compound & symmetry & case & theory & remark & result \\
\hline
tetragonal Ba9Ga4 & I4/m, #87 & (101) facet, 10.4 Å film & HISS & - & workfunction 2.25 eV \\
Ga3AlP3Sb & P3m1 & Ni substituting for Al (next to 3 P and 1 Sb), 1 in 6 & r2SCAN meta-GGA & - & cell length a 3.940 angstrom; lattice constant c 26.25 angstrom; average distance from the dopant site to its 4 nearest neighbors 2.346 angstrom; relative change in volume per atom -1.186 % \\
monoclinic Y3Sc2InN6 & C2/m, #12 & - & TM & doubtful: it includes the strain energy of another functional's geometry & heat of formation -1.52 eV/atom \\
TiMoC & - & film with its surfaces parallel to the (110) planes, about 8 Å thick & r2SCAN meta-GGA & - & calculated VBM–CBM gap 0.00 eV \\